Crystal; Symmetry; System; Method; Remark; Result
As4Li4NiPd; C2/m, #12; +1% biaxial strain in the (001) plane, other dimensions held; DFT-PBEsol; -; "mean nearest-neighbour distance 2.528 Å; shortest Ni–neighbor distance in the first coordination shell 2.378 Å; longest Ni bond length in the first coordination shell 2.771 Å"
MgTi2O4; Fd-3m; -2.4% biaxial strain in the (001) plane, other dimensions held; DFT (r2SCAN); -; "mean nearest-neighbour distance 1.940 Å; shortest Ti–neighbor distance in the first coordination shell 2.022 Å; longest Ti bond length in the first coordination shell 2.027 Å"
ordered Hf0.75Zr0.25O2; Pmm2, #25; +2.4% biaxial strain in the (100) plane, other dimensions held; DFT-PBE; -; "mean nearest-neighbour distance 2.066 Å; shortest Zr–neighbor distance in the first coordination shell 2.067 Å; longest Zr bond length in the first coordination shell 2.094 Å"
CuHf2Ni; Amm2, #38; +1% biaxial strain in the (001) plane, other dimensions held; DFT-PBEsol; -; "mean nearest-neighbour distance 2.632 Å; shortest Cu–neighbor distance in the first coordination shell 2.568 Å; longest Cu bond length in the first coordination shell 2.737 Å"
Cs2GeCl6; Fm-3m; -2.25% biaxial strain in the (001) plane, other dimensions held; DFT-PBEsol; -; "mean nearest-neighbour distance 2.581 Å; shortest Cs–neighbor distance in the first coordination shell 3.535 Å; longest Cs bond length in the first coordination shell 3.573 Å"
BiSe3; P4/mmm, #123; on the lattice of AuSe3; PBE+D3(BJ); -; "mean nearest-neighbour distance 2.692 Å; ⟨dNN⟩ (Bi site, 6-fold coordination) 2.820 Å"
Cl6CrV; -; 2D slab, -1% uniaxial strain in its plane, at right angles to a shortest lattice vector; DFT-PBEsol; doubtful: the cells may differ in a second way, such as a distortion that only some of them made, so their differences needn't come from the stated change; "mean nearest-neighbour distance 2.320 Å; thickness t measured between outermost atomic centres 2.711 Å; shortest Cl–neighbor distance in the first coordination shell 2.318 Å; longest Cl bond length in the first coordination shell 2.367 Å; in-plane strain perpendicular to the loading direction 0.718 %"
ordered Sc0.5Ga0.5N; R-3m, #166; on the lattice of ScAlN2; DFT-PBEsol; -; "mean nearest-neighbour distance 2.122 Å; ⟨dNN⟩ (Ga site, 6-fold coordination) 2.107 Å"
ordered Sn0.5Si0.125Ge0.375; P3m1, #156; +3% biaxial strain in the (0001) plane, other dimensions held; DFT-PBEsol; -; "mean nearest-neighbour distance 2.666 Å; shortest Sn–neighbor distance in the first coordination shell 2.620 Å; longest Sn bond length in the first coordination shell 2.696 Å"
lithium tellurite; C2/c, #15; -3.6% biaxial strain in the (001) plane, other dimensions held; PBE+D3(BJ); -; "mean nearest-neighbour distance 1.872 Å; shortest Li–neighbor distance in the first coordination shell 1.865 Å; longest Li bond length in the first coordination shell 1.959 Å"
ordered In0.5Al0.5P0.25Sb0.75; R3m, #160; on the lattice of In2Al2AsSb3; DFT (LDA); -; "mean nearest-neighbour distance 2.614 Å; ⟨dNN⟩ (P site, 4-fold coordination) 2.538 Å"
KCrF3; C2/m; -2.4% biaxial strain in the (001) plane, other dimensions held; DFT-PBE; -; "mean nearest-neighbour distance 2.136 Å; shortest F–neighbor distance in the first coordination shell 1.985 Å; longest F bond length in the first coordination shell 2.001 Å"